First-principles data

1. dhcp copper, +0.5% [11-20] uniaxial strain: DFT (PBEsol) lowest optical phonon frequency at Γ (imaginary shown as negative) 79.84 cm-1
2. potassium thallium iodide (KTlI2) (P-3m1): RPBE lowest optical phonon frequency at Γ (imaginary shown as negative) 20.38 cm-1
3. wurtzite gallium arsenide (P6_3mc), under uniaxial strain of +3.6% in the [0001] direction, other dimensions fixed: DFT (PBEsol) lowest optical phonon frequency at Γ (imaginary shown as negative) 60.50 cm-1
4. CuPt-ordered Ga2AsSb (R3m): DFT (PBE) lowest optical phonon frequency at Γ (imaginary shown as negative) 49.72 cm-1
5. CuO (cupric oxide) (P4_2/mmc), (001) in-plane biaxial strain of +1.5%, no out-of-plane cell relaxation: DFT (PBE) lowest optical phonon frequency at Γ (imaginary shown as negative) 174.4 cm-1
6. Pb3Si3C2 (P3m1): PET-OMAD-S (machine-learned potential) lowest optical phonon frequency at Γ (imaginary shown as negative) -297.3 cm-1
7. W4Nb (I4/mmm): PET-OMat-S (machine-learned potential) lowest optical phonon frequency at Γ (imaginary shown as negative) 104.5 cm-1
8. B2PN, sheet, +1.5% biaxial strain in its plane: DFT (PBEsol) lowest optical phonon frequency at Γ (imaginary shown as negative) 138.4 cm-1